r2SCAN+SOC run on CoIn2 (space group P6_222), at p = 7.5 GPa (remark: doubtful: it includes the strain energy of another functional's geometry) finished: enthalpy relative to the Fddd structure = 8.660 meV/atom